DFT results

Within r2SCAN, Ca2AuGa7 (space group P-4m2) is found to have a L* value of 82, a color coordinate a* of -1, a b* value of -2 and a chroma (C*ab) of 2. Within r2SCAN, Ti10Ge6C (space group P-31m) is found to have a L* value of 75, a color coordinate a* of 0.00, a b* value of 2 and a chroma (C*ab) of 2. Mg4Pd2Sn5 (space group P2/m) was studied in r2SCAN, where its L* value equals 91, its color coordinate a* equals -1, its b* value equals 3 and its chroma (C*ab) equals 3. Within r2SCAN+U, CaLaNiO4 (space group I4mm) is found to have a L* value of 39, a color coordinate a* of 1, a b* value of -4 and a chroma (C*ab) of 4. Within r2SCAN, Ca2ZnAl (space group P4/mmm) is found to have a L* value of 79, a color coordinate a* of -2, a b* value of -4 and a chroma (C*ab) of 4. Within r2SCAN, LiPd2Au5 (space group I4/mmm) is found to have a L* value of 83, a color coordinate a* of 0.00, a b* value of 7 and a chroma (C*ab) of 7. Pt5ZnBi (space group P4/mmm) was studied in r2SCAN, where its L* value equals 86, its color coordinate a* equals -1, its b* value equals 2 and its chroma (C*ab) equals 2. Within r2SCAN, Y3Mg3RhIrCu (space group P-6) is found to have a L* value of 81, a color coordinate a* of -1, a b* value of 1 and a chroma (C*ab) of 2. Within r2SCAN, Y4RuIr3 (space group P4/mmm) is found to have a L* value of 74, a color coordinate a* of 7, a b* value of 15 and a chroma (C*ab) of 17. Within r2SCAN, La3Mg4Rh4 (space group Immm) is found to have a L* value of 81, a color coordinate a* of 1, a b* value of 3 and a chroma (C*ab) of 3. CeAgAsO (space group P4/nmm) was studied in r2SCAN, where its L* value equals 68, its color coordinate a* equals 18, its b* value equals 39 and its chroma (C*ab) equals 43. Within r2SCAN, Sr3Ag2Al4 (space group C2/m) is found to have a L* value of 78, a color coordinate a* of 4, a b* value of 1 and a chroma (C*ab) of 4. Within r2SCAN, LaIrCu4 (space group Cmmm) is found to have a L* value of 85, a color coordinate a* of -2, a b* value of 6 and a chroma (C*ab) of 6. Within r2SCAN, InTi4N3 (space group P6_3/mmc) is found to have a L* value of 83, a color coordinate a* of 0.00, a b* value of 10 and a chroma (C*ab) of 10. Within r2SCAN, TiFeAl (space group Cmcm) is found to have a L* value of 76, a color coordinate a* of 1, a b* value of 0.00 and a chroma (C*ab) of 1. Within r2SCAN, Ca2ScRh5B2 (space group P4/mbm) is found to have a L* value of 76, a color coordinate a* of 3, a b* value of 8 and a chroma (C*ab) of 8. Hf4Ni2Ga5 (space group P2/m) was studied in r2SCAN, where its L* value equals 77, its color coordinate a* equals 0.00, its b* value equals 1 and its chroma (C*ab) equals 1. Within r2SCAN, ScMgRuCu (space group F-43m) is found to have a L* value of 78, a color coordinate a* of 2, a b* value of 6 and a chroma (C*ab) of 6. Cr2AlC (space group R-3m) was studied in r2SCAN, where its L* value equals 77, its color coordinate a* equals 6, its b* value equals 8 and its chroma (C*ab) equals 10. Within r2SCAN, Cs4Au3 (space group I-43d) is found to have a L* value of 32, a color coordinate a* of -2, a b* value of -19 and a chroma (C*ab) of 19. BaPt (space group P6_3/mmc) was studied in r2SCAN, where its L* value equals 63, its color coordinate a* equals 3, its b* value equals -5 and its chroma (C*ab) equals 6. Hf3Ti7Ga3Sb3 (space group P-62m) was studied in r2SCAN, where its L* value equals 78, its color coordinate a* equals -1, its b* value equals 9 and its chroma (C*ab) equals 9. Within r2SCAN, WMo14Al (space group P4/mmm) is found to have a L* value of 81, a color coordinate a* of 3, a b* value of 1 and a chroma (C*ab) of 3. Within r2SCAN, TiTcRhSn (space group F-43m) is found to have a L* value of 81, a color coordinate a* of -1, a b* value of 1 and a chroma (C*ab) of 1.